Simulation summary

| Formula | Space group | Case | Functional | E$_{surf}$ [J m-2] |
|---|---|---|---|---|
| monoclinic GeSiH$_3$ | C2/m, #12 | (401)-oriented surface | r²SCAN+rVV10 | 0.1 |
| tetragonal PbLa$_{10}$S$_{16}$ | P-4, #81 | (001)-oriented surface | r²SCAN | 0.7 |
| trigonal Fe$_7$Co$_2$ | P-3m1, #164 | (01-13)-oriented surface | r²SCAN | 2.6 |
| Ca6Ta7N14 | R-3 | (3-1-24) surface | GGA-PBEsol | 1.0 |